DFT results

DFT (PBE) predicts that PdPtTe2 (P-3m1) has a C33 of 142.6 GPa, a C44 of 19.44 GPa, a Poisson's ratio (Hill) of 0.405, a longitudinal wave velocity of the polycrystalline aggregate of 3.580 km s⁻¹, a transverse wave speed c_T in a polycrystalline solid of 1.434 km s⁻¹ and an elastic-constant Debye temperature T_D of 170.8 K.
DFT-LDA predicts that β-InSe has a C33 of 50.51 GPa and a C44 of 10.95 GPa.